Calculated properties

We ran r2SCAN+rVV10 with HSE06 band edges on monolayer MoTe$_{2}$ on a Sb (0001) electrode (remark: this method failed a lab check: a barrier's change between two contacts, against spectra) and found that its Schottky barrier to the conduction band is 0.341 eV and its Schottky barrier to the valence band is 1.034 eV.
When rock salt-structured KBr (001) covered by Ru (0001) is calculated with r2SCAN+rVV10 with HSE06 band edges, the Schottky barrier to the conduction band is 2.00 eV.
When zircon-structured ZrSiO$_{4}$ (100) covered by CuZn (110) is calculated with r2SCAN+rVV10 with HSE06 band edges, the Schottky barrier to the conduction band is 1.91 eV.
We ran r2SCAN+rVV10 with HSE06 band edges on monolayer GaTe on an AuIn$_{2}$ (111) electrode (remark: this method failed a lab check: a barrier's change between two contacts, against spectra) and found that its Schottky barrier to the conduction band is 0.567 eV and its Schottky barrier to the valence band is 1.556 eV.
When Bi(0001) on LiCl(110) (rock salt structure) is calculated with r2SCAN+rVV10 with HSE06 band edges, the Schottky barrier to the conduction band is 4.13 eV.
We ran r2SCAN with hybrid band edges on a-Mg$_{2}$Y$_{2}$O$_{5}$/monolayer WSe$_{2}$ (remark: a learned potential made the glass; this method failed its lab check) and found that its conduction band offset ΔE$_{c}$ (positive if lower in WSe$_{2}$) is 2.53 eV and its valence band offset ΔE$_{v}$ (positive if lower in Mg$_{2}$Y$_{2}$O$_{5}$) is 1.376 eV.
We ran r2SCAN+rVV10 with HSE06 band edges on the Pm$\bar{3}$m TmTl (111)/Pnma Ca$_{2}$Sn (100) contact (remark: this method failed a lab check: a barrier's change between two metals on one substrate; 4f levels left out) and found that its Schottky barrier to the conduction band is 0.32 eV and its Schottky barrier to the valence band is 0.06 eV.
When wurtzite-structured ZnO (10$\bar{1}$0) covered by Pt$_{3}$Sn (111) is calculated with r2SCAN+rVV10 with HSE06 band edges, the Schottky barrier to the conduction band is 0.55 eV.
When La(001) on CaF2(111) (fluorite structure) is calculated with r2SCAN+rVV10 with HSE06 band edges, the Schottky barrier to the conduction band is 1.99 eV.
We ran r2SCAN with HSE06 band edges on the AlN (10$\bar{1}$0)–NbSn$_{2}$ interface (remark: this method failed its lab check) and found that its Schottky barrier to the conduction band is 2.30 eV and its Schottky barrier to the valence band is 3.31 eV.
When the P2$_{1}$/m MoTe$_{2}$ (001)/P$\bar{3}$m1 TiS$_{2}$ (0001) contact is calculated with r2SCAN+rVV10 with HSE06 band edges (remark: this method failed a lab check: a barrier's change between two metals on one substrate), the Schottky barrier to the conduction band is 0.31 eV and the Schottky barrier to the valence band is 0.30 eV.
When the AlGaAs$_{2}$ (001)–Sn interface is calculated with r2SCAN with HSE06 band edges (remark: this method failed a lab check: a barrier's change between two contacts on one III–V crystal; this method failed a lab check: a barrier's change between two nitrides or other such compounds on Si or Ge), the Schottky barrier to the conduction band is 0.83 eV and the Schottky barrier to the valence band is 0.91 eV.